Computed values

DFT-r2SCAN predicts that the 197Au Mössbauer resonance in PrAuGe (P6_3mc) has a quadrupole splitting (QS) at the Au site of 4.04 mm/s, a gold electric field gradient (Vzz) of 38.1 ×10²¹ V/m² and a η of the EFG at Au of 0.00.
DFT-r2SCAN predicts that CaRhN (P4/mmm) has a daylight transmittance of a 10 nm film of 32 %.
r2SCAN+rVV10 gives AgCd2GaSe2S2 (Cm) a √⟨u_a²⟩ of S at 298 K of 0.128 angstrom, an rms displacement u_rms of S along [010] at T = 298 K of 0.136 angstrom and an rms thermal displacement of S atoms parallel to c at 298 K of 0.128 angstrom.
r2SCAN+rVV10 shifted to the HSE06 gap gives CuC6N2H4SCl (Ima2) a 589 nm absorption coefficient due to k-conserving transitions of 14 per μm.
r2SCAN+rVV10 predicts that the 197Au Mössbauer resonance in Rb3AuTe (P2_1/m) has a quadrupole splitting (QS) at the Au site of -2.85 mm/s, a gold electric field gradient (Vzz) of -24.3 ×10²¹ V/m² and a η of the EFG at Au of 0.83.
DFT-r2SCAN predicts that PtCu2Au (P4/mmm) has a gold electric field gradient (Vzz) of 16.6 ×10²¹ V/m², a η of the EFG at Au of 0.00, an abs(CQ) for Au of 220 MHz and a highest pure quadrupole resonance frequency of gold of 110 MHz.
r2SCAN+rVV10 and r2SCAN predicts that Bi3B5O12 (Pnma) has a Fröhlich electron-phonon coupling parameter for holes of 6.12.
r2SCAN+SOC predicts that titanium diphosphide (Pnma) (remark: The undoped crystal's own electrons and holes change the coefficient by 10 μV/K or more up to 10²¹ per cm³ at 300 K, up to 10²¹ at 600 K and up to 10²¹ at 900 K, and the second set's often at heavier doping and lower temperature too. Those values, of which some even have their sign reversed, hang on the overlap, and on giving electrons and holes the same relaxation time. r2SCAN can close a real gap) has a Sa (undoped, 300 K) of -16 μV K⁻¹, a thermopower S (undoped, b direction, 600 K) of -2 μV K⁻¹ and a thermopower S (undoped, b direction, 900 K) of -4 μV K⁻¹.
DFT-r2SCAN predicts that TaNiRuIr (Pmmm) has a η of the EFG at Ru of 0.32.
HSE06+SOC predicts that holes in alpha-KHF2 (I4/mcm) (remark: The holes are so heavy that they may hop rather than move in bands, which the calculation assumes) has a 300 K Seebeck coefficient when doped to 1e+18 carriers per cubic centimeter of 872 μV K⁻¹, a 300 K Seebeck coefficient when doped to 1e+19 carriers per cubic centimeter of 674 μV K⁻¹, a 300 K Seebeck coefficient when doped to 1e+20 carriers per cubic centimeter of 476 μV K⁻¹ and a 300 K Seebeck coefficient when doped to 1e+21 carriers per cubic centimeter of 279 μV K⁻¹.
DFT-HSE06 predicts that K3Ag2NiF9 (P-3m1) has a calculated bandgap of 0.31 eV.
r2SCAN with HSE06 band edges predicts that an Al_Ge center in Ge(TeO3)2 (P2_1/c) (under the most favorable growth conditions for the defect) has a formation energy with the Fermi level at midgap of 0.33 eV.
r2SCAN with HSE06 band edges predicts that a Nb_Lu center in tetragonal scheelite lutetium niobate (under the most favorable growth conditions for the defect) (remark: further charges may be stable) has a defect formation energy of the +1 charge state for EF at the valence band edge of -2.97 eV and a defect formation energy of the 0 charge state for EF at the valence band edge of 1.22 eV.
DFT-r2SCAN gives BiGaTi2S6 (P2_1/m) a magnetic Curie temperature of 44 K.
r2SCAN with HSE06 band edges gives a Nb_Zr center in lanthanum zirconate (C2/m) (under the most favorable growth conditions for the defect) a formation energy with the Fermi level at midgap of -1.02 eV.
r2SCAN+SOC gives ScMnPt6 (P4/mmm) a scandium orbital moment m_orb for S ∥ c of 0.012 μB, a manganese orbital moment m_orb for S ∥ c of 0.026 μB, a Sc orbital moment for magnetization along [110] of 0.009 μB and a Mn orbital moment for magnetization along [110] of 0.025 μB.
DFT-r2SCAN gives GdAuZn2 (Cmcm) a gold electric field gradient (Vzz) of 12.7 ×10²¹ V/m² and a η of the EFG at Au of 0.89.
DFT-r2SCAN gives Mg4AgAu2 (R-3m) a gold electric field gradient (Vzz) of 1.77 ×10²¹ V/m², a η of the EFG at Au of 0.00, an abs(CQ) for Au of 23.4 MHz and a highest pure quadrupole resonance frequency of gold of 11.7 MHz.
DFT-r2SCAN predicts that CaAu2Sn (P6_3/mmc) has a gold electric field gradient (Vzz) of -2.45 ×10²¹ V/m² and a η of the EFG at Au of 0.00.
DFT-r2SCAN predicts that La3Ag3Au (Imm2) has a gold electric field gradient (Vzz) of 27.6 ×10²¹ V/m², a η of the EFG at Au of 0.13, an abs(CQ) for Au of 365 MHz and a highest pure quadrupole resonance frequency of gold of 183 MHz.
HSE06+SOC gives In4Se3S (P6_3mc) a Seebeck coefficient α at 600 K without doping of -449 μV K⁻¹ and a Seebeck coefficient α at 900 K without doping of -316 μV K⁻¹.
DFT-r2SCAN predicts that Ho3Ga5O12 garnet (temperature: 300 K) has a four-phonon share of heat-carrying phonon scattering in per cent of 3 and a percent of lattice heat conduction due to interband phonon tunneling of 13.
DFT-HSE06 predicts that N_O-Ca_La in rhombohedral perovskite lanthanum aluminate (remark: shallow levels aren't counted) has a lowest stable charge state q_min of -2 e.
r2SCAN+rVV10 gives Ba3PdBi (P2_1/m) a free-carrier plasma frequency of 0.57 eV, an RMS Fermi velocity of 1.65 ×10⁵ m/s, a λ × ρ0 of 278 ×10⁻¹⁶ Ω m², a min. plasma freq. of 0.31 eV, a maximum plasma frequency of 0.77 eV and a ρλ product along the best axis of 174 ×10⁻¹⁶ Ω m².